Na2Au3Bi5 (Ibam, no. 72) by r²SCAN+rVV10 => magnetic moment per atom 0.00 μB/atom
β-Nb2C (P-31m), (10-11) surface by r²SCAN => surface formation energy 2.81 J/m2
V4SiC3 (P63/mmc), neutral C vacancy by r²SCAN => net magnetic moment of the vacancy supercell relative to the pristine supercell 0.00 Bohr magnetons
ZrPdAl2 (Cmcm, no. 63) by r²SCAN => shear modulus 71 GPa, modulus of elasticity in tension 182 GPa
HfZr2Fe9 (P3m1) by r²SCAN => formation energy from the elements -0.15 eV atom⁻¹
AlVO4 (Cmcm) by HSE06 => calculated bandgap energy 4.88 eV
Mg2CdS3 (Fdd2, no. 43), (010) slab by HSE06, as a correction to r²SCAN+rVV10 => HSE06 ionisation potential (IP) for the lowest-energy facet 7.10 eV, E_vac − E_C (HSE06) 3.48 eV
Zr2TiC3 (P-3m1, no. 164), (11-22) slab, sites: 1 by RPA, on RPBE's structures => H adsorption energy (RPA) -1.47 eV